DFT results

crystal & space group & system & method & remark & result \\
\hline
Sc6BC & P2/m, no. 10 & -1.6% biaxial strain in the (001) plane & DFT (PBEsol) & - & average volume per atom 19 Å³/atom \\
CuNb & Pm-3m & - & DFT (PBEsol) & without LO-TO splitting & highest Γ-point phonon frequency 162 1/cm \\